First-principles data

## VMnIrNi in Pmmm
PBEsol results
remark: doubtful
bulk modulus: 242 GPa

## AuAlS2 in R-3m, +1% biaxial strain in the (0001) plane
r²SCAN results
energy relative to the unstrained cell: 1.631 meV/atom
mean in-plane stress, positive in tension: 1.405 GPa